Calculated properties

The germanium-sulfur pair (Ge_Si–S_Si) in c-silicon (M_tot = 1 μ_B at q = +1, M_tot = 0 μ_B at q = 0) was studied in DFT-r2SCAN (remark: such values missed their lab check), where its Franck–Condon shift dFC in charge state +1, from the geometry of charge state 0 equals 0.02 eV, its Huang–Rhys factor S for relaxation in charge state +1 from the geometry of charge state 0 equals 1.2, its effective vibrational quantum ħΩ at charge +1 along the generalized coordinate Q between charge states +1 and 0 equals 19 meV, its Franck–Condon shift dFC in charge state 0, from the geometry of charge state +1 equals 0.03 eV, its Huang–Rhys factor S for relaxation in charge state 0 from the geometry of charge state +1 equals 1.6 and its effective vibrational quantum ħΩ at charge 0 along the generalized coordinate Q between charge states +1 and 0 equals 18 meV. Within DFT-r2SCAN, Sn on Zr's site in monoclinic ZrO2 (space group P21/c) (net spin 0 μB at charge 0 and 1 μB at charge -1) (remark: one charge is never the lowest (negative U); from an extrapolated curve; such values missed their lab check) is found to have a Franck–Condon shift dFC in charge state -1, from the geometry of charge state 0 of 0.75 eV and a Huang–Rhys factor S for relaxation in charge state -1 from the geometry of charge state 0 of 16. Beryllium substituting for aluminum in alpha-aluminium oxide (space group R-3c, No. 167) (M_tot = 3 μ_B at q = +2, M_tot = 2 μ_B at q = +1) was studied in DFT-HSE06 (remark: the spin is unsure; from an extrapolated curve; such values missed their lab check), where its Franck–Condon shift dFC in charge state +2, from the geometry of charge state +1 equals 1.15 eV and its Huang–Rhys factor S for relaxation in charge state +2 from the geometry of charge state +1 equals 17. Nickel substituting for boron in cubic boron nitride (M_tot = 3 μ_B at q = 0, M_tot = 2 μ_B at q = -1) was studied in DD-r2SCAN (remark: such values missed their lab check), where its Franck–Condon shift dFC in charge state 0, from the geometry of charge state -1 equals 0.49 eV, its Huang–Rhys factor S for relaxation in charge state 0 from the geometry of charge state -1 equals 5.6, its effective vibrational quantum ħΩ at charge 0 along the generalized coordinate Q between charge states 0 and -1 equals 71 meV, its Franck–Condon shift dFC in charge state -1, from the geometry of charge state 0 equals 0.51 eV, its Huang–Rhys factor S for relaxation in charge state -1 from the geometry of charge state 0 equals 5.7 and its effective vibrational quantum ħΩ at charge -1 along the generalized coordinate Q between charge states 0 and -1 equals 74 meV. The vacancy-fluorine pair (V_In–F_i) in bixbyite indium sesquioxide (space group Ia-3, No. 206) (on In bonded to 6 O at 2.19 Å on average, magnetization 2 μB per cell at charge 0 and 1 μB per cell at charge -1) was studied in DFT-HSE06 (remark: the same atoms are lower as another defect; one charge is never the lowest (negative U); from an extrapolated curve; such values missed their lab check), where its Franck–Condon shift dFC in charge state -1, from the geometry of charge state 0 equals 1.63 eV and its Huang–Rhys factor S for relaxation in charge state -1 from the geometry of charge state 0 equals 45. P on N's site next to interstitial F in wurtzite GaN (space group P63mc) (net spin 0 μB at charge +1 and 1 μB at charge 0) was studied in DFT-HSE06 (remark: one charge is never the lowest (negative U); from an extrapolated curve; such values missed their lab check), where its Franck–Condon shift dFC in charge state 0, from the geometry of charge state +1 equals 2.15 eV. Carbon substituting for silicon in β-silicon nitride (M_tot = 1 μ_B at q = -1, M_tot = 0 μ_B at q = -2) was studied in DFT-r2SCAN (remark: one charge is never the lowest (negative U); such values missed their lab check), where its Franck–Condon shift dFC in charge state -1, from the geometry of charge state -2 equals 1.96 eV, its Huang–Rhys factor S for relaxation in charge state -1 from the geometry of charge state -2 equals 35, its effective vibrational quantum ħΩ at charge -1 along the generalized coordinate Q between charge states -1 and -2 equals 52 meV, its Franck–Condon shift dFC in charge state -2, from the geometry of charge state -1 equals 1.59 eV, its Huang–Rhys factor S for relaxation in charge state -2 from the geometry of charge state -1 equals 19 and its effective vibrational quantum ħΩ at charge -2 along the generalized coordinate Q between charge states -1 and -2 equals 77 meV. Manganese substituting for boron in cubic boron arsenide (M_tot = 4 μ_B at q = 0, M_tot = 5 μ_B at q = -1) was studied in HISS (remark: such values missed their lab check), where its Franck–Condon shift dFC in charge state 0, from the geometry of charge state -1 equals 0.11 eV, its Huang–Rhys factor S for relaxation in charge state 0 from the geometry of charge state -1 equals 4.6, its effective vibrational quantum ħΩ at charge 0 along the generalized coordinate Q between charge states 0 and -1 equals 23 meV, its Franck–Condon shift dFC in charge state -1, from the geometry of charge state 0 equals 0.11 eV, its Huang–Rhys factor S for relaxation in charge state -1 from the geometry of charge state 0 equals 4.5 and its effective vibrational quantum ħΩ at charge -1 along the generalized coordinate Q between charge states 0 and -1 equals 24 meV. Within DFT-r2SCAN, cobalt substituting for zinc in wurtzite zinc(II) oxide (M_tot = 4 μ_B at q = +1, M_tot = 3 μ_B at q = 0) (remark: from an extrapolated curve; such values missed their lab check) is found to have a Franck–Condon shift dFC in charge state +1, from the geometry of charge state 0 of 0.65 eV and a Huang–Rhys factor S for relaxation in charge state +1 from the geometry of charge state 0 of 11. Zinc substituting for hafnium in hafnon (hafnium orthosilicate) (M_tot = 1 μ_B at q = -1, M_tot = 0 μ_B at q = -2) was studied in DD-r2SCAN (remark: one charge is never the lowest (negative U); such values missed their lab check), where its Franck–Condon shift dFC in charge state -1, from the geometry of charge state -2 equals 1.15 eV, its Huang–Rhys factor S for relaxation in charge state -1 from the geometry of charge state -2 equals 31, its effective vibrational quantum ħΩ at charge -1 along the generalized coordinate Q between charge states -1 and -2 equals 30 meV, its Franck–Condon shift dFC in charge state -2, from the geometry of charge state -1 equals 1.51 eV, its Huang–Rhys factor S for relaxation in charge state -2 from the geometry of charge state -1 equals 39 and its effective vibrational quantum ħΩ at charge -2 along the generalized coordinate Q between charge states -1 and -2 equals 34 meV. Within HISS, sodium substituting for magnesium in rock-salt magnesia (M_tot = 1 μ_B at q = 0, M_tot = 0 μ_B at q = -1) (remark: from an extrapolated curve; such values missed their lab check) is found to have a Franck–Condon shift dFC in charge state 0, from the geometry of charge state -1 of 1.20 eV and a Huang–Rhys factor S for relaxation in charge state 0 from the geometry of charge state -1 of 18. Fe on Si's site in 3C-SiC (space group F-43m) (net spin 3 μB at charge +1 and 4 μB at charge 0) was studied in DFT-HSE06 (remark: such values missed their lab check), where its Franck–Condon shift dFC in charge state +1, from the geometry of charge state 0 equals 0.27 eV, its Huang–Rhys factor S for relaxation in charge state +1 from the geometry of charge state 0 equals 4.2, its effective vibrational quantum ħΩ at charge +1 along the generalized coordinate Q between charge states +1 and 0 equals 55 meV, its Franck–Condon shift dFC in charge state 0, from the geometry of charge state +1 equals 0.30 eV, its Huang–Rhys factor S for relaxation in charge state 0 from the geometry of charge state +1 equals 4.3 and its effective vibrational quantum ħΩ at charge 0 along the generalized coordinate Q between charge states +1 and 0 equals 60 meV. The aluminum-hydrogen pair (Al_Zr–H_i) in HZO (space group Pc, No. 7) (N↑ − N↓ equivalent to 1 μB at q = -1 and 0 μB at q = -2, higher-lying local minimum at q = -2) was studied in HISS (remark: one charge is never the lowest (negative U); from an extrapolated curve; such values missed their lab check), where its Franck–Condon shift dFC in charge state -2, from the geometry of charge state -1 equals 1.08 eV and its Huang–Rhys factor S for relaxation in charge state -2 from the geometry of charge state -1 equals 30. Zr on Sc's site in cubic Sc2O3 (space group Ia-3) (on the Sc site with 6 O neighbours at a mean 2.12 Å, net spin 0 μB at charge +1 and 1 μB at charge 0) was studied in HISS (remark: one charge is never the lowest (negative U); such values missed their lab check), where its Franck–Condon shift dFC in charge state +1, from the geometry of charge state 0 equals 1.46 eV, its Huang–Rhys factor S for relaxation in charge state +1 from the geometry of charge state 0 equals 32, its effective vibrational quantum ħΩ at charge +1 along the generalized coordinate Q between charge states +1 and 0 equals 42 meV, its effective vibrational quantum ħΩ at charge 0 along the generalized coordinate Q between charge states +1 and 0 equals 40 meV and its PL FWHM (0 K, hole capture, initial charge 0) equals 0.64 eV. The silicon-tungsten pair (Si_Hf–W_Hf) in baddeleyite-type hafnium dioxide (N↑ − N↓ equivalent to 1 μB at q = -1 and 2 μB at q = -2, higher-lying local minimum at q = -1) was studied in DFT-r2SCAN (remark: may be a broken-symmetry spin state; such values missed their lab check), where its Franck–Condon shift dFC in charge state -1, from the geometry of charge state -2 equals 1.26 eV, its Huang–Rhys factor S for relaxation in charge state -1 from the geometry of charge state -2 equals 35, its effective vibrational quantum ħΩ at charge -1 along the generalized coordinate Q between charge states -1 and -2 equals 31 meV, its Franck–Condon shift dFC in charge state -2, from the geometry of charge state -1 equals 0.90 eV, its Huang–Rhys factor S for relaxation in charge state -2 from the geometry of charge state -1 equals 29 and its effective vibrational quantum ħΩ at charge -2 along the generalized coordinate Q between charge states -1 and -2 equals 24 meV. The carbon-lithium pair (C_O–Li_i) in alpha-quartz silicon dioxide (space group P3_221, No. 154) (N↑ − N↓ equivalent to 1 μB at q = +2 and 2 μB at q = +1, higher-lying local minimum at q = +1) was studied in DD-r2SCAN (remark: one charge is never the lowest (negative U); the pair isn't bound at some charges; such values missed their lab check), where its Franck–Condon shift dFC in charge state +2, from the geometry of charge state +1 equals 2.11 eV and its Franck–Condon shift dFC in charge state +1, from the geometry of charge state +2 equals 3.83 eV.